DFT results

| compound | symmetry | case | functional | single-grain lattice thermal conductivity κl (a axis, 100 nm grain) [W/(m K)] | lattice thermal conductivity κL of an individual 100 nm crystallite along the b axis [W/(m K)] | κL along c in a single 100 nm grain [W/(m K)] |
|---|---|---|---|---|---|---|
| monoclinic Cu₂HgGeTe₃S | #8 | for T = 300 K | r²SCAN+rVV10 | 1.2 | 1.1 | 0.96 |